DFT results

formula  symmetry  system  functional  result  observed
Ge₂PbTe₃  Cm  -  PBEsol  mass per unit volume 7.070 g/cc; average nearest-neighbour interatomic distance 2.865 angstrom; a-axis lattice constant 7.514 angstrom; length of lattice vector b 12.96 angstrom; cell parameter along the c axis 4.290 angstrom; β (conventional cell) 124.3 degrees  -
AlGaSe₃  R3c  -  r2SCAN  reciprocal of the direction-averaged inverse hole effective mass 0.488 m_0; G_Hill 33.68 GPa; aggregate Young's modulus Y (VRH) 88.56 GPa; elastic stiffness coefficient c11 136.8 GPa; elastic stiffness coefficient c12 63.60 GPa  -
Ag₂As₃CuSr₃  R32  -1% (10-10) biaxial strain  HSE12s  DOS within ~0.2 eV of EF 0.051 states/eV per atom; E(ε) − E(0) 1.743 meV/atom; average in-plane stress (σxx + σyy)/2 (tensile > 0) -1.159 GPa  -
BeCd₆S₇  R3m  -  PBEsol  elastic stiffness coefficient c13 47.52 GPa; elastic stiffness coefficient c33 115.4 GPa; elastic stiffness coefficient c44 16.13 GPa; Poisson's ratio (Voigt–Reuss–Hill average) 0.381; longitudinal wave velocity of the polycrystalline aggregate 4.282 km/s; transverse elastic wave velocity in the polycrystal 1.878 km/s  -
ruthenia  P4₂/mnm  +0.5% uniaxial deformation along [100]  PBEsol  electron-phonon resistivity at 300 K 39.5 μΩ-cm  unstrained RuO2 (P42/mnm): resistivity 40 μΩ cm (298 K)
IrNi  P4/mmm  at the lattice parameters of IrRh  r2SCAN  intraband plasma energy for polarisation parallel to the c axis 5.991 eV; (ρλ)_avg over directions 5.549 10⁻¹⁶ Ω m²; in-plane ρ0 × λ (⊥ c) 5.098 10⁻¹⁶ Ω m²; ρ0 × λ (∥ c) 6.741 10⁻¹⁶ Ω m²  -
CdHg₂MgS₄  Cm  -  PBEsol  a-axis lattice constant 13.55 angstrom; length of lattice vector b 4.121 angstrom; cell parameter along the c axis 7.116 angstrom; mass per unit volume 5.656 g/cc; average nearest-neighbour interatomic distance 2.493 angstrom; β (conventional cell) 100.2 degrees  -
SSe₃TaW  Pm  (001)-plane biaxial strain: +1.5%, cell clamped out of plane  r²SCAN+D3(BJ)  average nearest-neighbour interatomic distance 2.500 angstrom; minimum first-shell coordination distance d_min of Ta 2.445 angstrom; maximum distance from Ta to its first-shell neighbors 2.587 angstrom  -